At the DFT-PBEsol level, CuP$_{2}$O$_{6}$ (C2/c, No. 15) shows a formation energy of -1.81 eV per atom.
At the DFT-HSE06 level, MgAlAsSe (P3m1) shows a formation energy of -0.90 eV per atom.
According to r2SCAN+D3, FeOCl-type TiNI has a formation energy of -1.36 eV per atom.
According to r2SCAN+rVV10, PbNiBr$_{6}$ (P4$_{2}$/m, No. 84) has a formation energy of -0.56 eV per atom.
According to DFT-r2SCAN, RbLi6Se3 (R-3m) has a formation energy of -1.18 eV per atom.
At the r2SCAN+U level, Ni$_{2}$OF$_{3}$ (Amm2, No. 38) shows a formation energy of -1.84 eV per atom.
At the DFT-r2SCAN level, YB3O6 (Ibam) shows a formation energy of -2.97 eV per atom.
According to r2SCAN+U, LiFeSnO$_{4}$ (Cmc2$_{1}$, No. 36) has a formation energy of -1.94 eV per atom.
At the DFT-HSE06 level, Na3Li(SO4)2 (P-4) shows a formation energy of -1.88 eV per atom.
At the DFT-r2SCAN level, NaCu$_{2}$F$_{6}$ (P4$_{1}$, No. 76) shows a formation energy of -2.02 eV per atom.
At the DFT-r2SCAN level, CdCr$_{3}$O$_{6}$ (R3, No. 146) shows a formation energy of -2.08 eV per atom.
According to r2SCANh, Li$_{7}$Ge$_{2}$O$_{6}$F$_{3}$ (Cmc2$_{1}$, No. 36) has a formation energy of -2.48 eV per atom.
According to r2SCAN+rVV10, KNiBrCl$_{2}$ (P4/mmm, No. 123) has a formation energy of -1.42 eV per atom.
According to DFT-PBE, half-Heusler YNiBi has a formation energy of -0.69 eV per atom.
According to DFT-PBE, Y$_{5}$Rh$_{3}$ (P6$_{3}$/mcm, No. 193) has a formation energy of -0.68 eV per atom.
According to DFT-r2SCAN, LiHf$_{2}$Mo (Fm$\bar{3}$m, No. 225) has a formation energy of 0.08 eV per atom.